Simulation summary

1. Cu3Au-type Mg3In: PBE stiffness matrix element C44 19.23 GPa, ν_VRH 0.295, v_L (polycrystal) 4.343 km s⁻¹, polycrystalline shear wave velocity 2.343 km s⁻¹, elastic-constant Debye temperature T_D 274.9 K
2. zirconium tantalum carbide ZrTaC2 [P4/mmm]: PET-OMat-S (machine-learned potential) stiffness matrix element C44 167.2 GPa, ν_VRH 0.216, v_L (polycrystal) 7.099 km s⁻¹, polycrystalline shear wave velocity 4.274 km s⁻¹, elastic-constant Debye temperature T_D 614.2 K
3. niobium rhodium germanide NbRh6Ge6 [P6/mmm]: MACE-MPA-0 (machine-learned potential) stiffness matrix element C44 51.29 GPa
4. NaCaIn3P4 [P-43m]: PBE+D4 stiffness matrix element C44 17.26 GPa, ν_VRH 0.342, v_L (polycrystal) 4.488 km s⁻¹, polycrystalline shear wave velocity 2.198 km s⁻¹, elastic-constant Debye temperature T_D 246.9 K
5. Ba3ZnP2Se [P4/mmm]: MACE-MPA-0 (machine-learned potential) stiffness matrix element C44 12.45 GPa
6. Al6PAs3Sb2 [P3m1]: MACE-MPA-0 (machine-learned potential) stiffness matrix element C44 43.57 GPa
7. NaSr2SiCl [P4mm]: PET-MAD-S 1.6 (machine-learned potential) stiffness matrix element C44 3.45 GPa, ν_VRH 0.254
8. intermetallic Fe3Co4Ni2Ga3 [P-3m1]: PET-OMat-S (machine-learned potential) stiffness matrix element C44 43.66 GPa, ν_VRH 0.382, v_L (polycrystal) 5.250 km s⁻¹, polycrystalline shear wave velocity 2.295 km s⁻¹, elastic-constant Debye temperature T_D 338.9 K
9. manganese zinc tin carbide Mn6ZnSnC2 [P4/mmm]: MACE-MPA-0 (machine-learned potential) stiffness matrix element C44 70.55 GPa
10. ordered In0.5Ga0.5Se0.75Te0.25 [P3m1]: PET-OMat-S+D3(BJ) (machine-learned potential) stiffness matrix element C44 7.94 GPa, ν_VRH 0.288
11. ordered AlP0.2Sb0.8 [R3m]: PET-OMat-S (machine-learned potential) stiffness matrix element C44 26.29 GPa, ν_VRH 0.266, empirical Vickers hardness estimate 4.432 GPa, v_L (polycrystal) 4.894 km s⁻¹, polycrystalline shear wave velocity 2.765 km s⁻¹, elastic-constant Debye temperature T_D 300.7 K
12. CsTe2O6 [R-3m]: PBE stiffness matrix element C44 62.01 GPa, ν_VRH 0.230, v_L (polycrystal) 5.871 km s⁻¹, polycrystalline shear wave velocity 3.477 km s⁻¹, elastic-constant Debye temperature T_D 451.3 K